We ran DFT-HSE06 on tetragonal PdRu₃Y₄ in #123 and found that its atomic volume is 20 Å³/atom. We ran DFT-PBEsol on Ag2HgSiOTe3 in Cm and found that its atomic volume is 27 Å³/atom. When trigonal Ni₂Pt₇ in #162 (under an applied pressure of 5 GPa) is calculated with HSEsol, the atomic volume is 14 Å³/atom. When trigonal HgCd₅S₆ in #157 is calculated with DFT-r2SCAN, the atomic volume is 26 Å³/atom.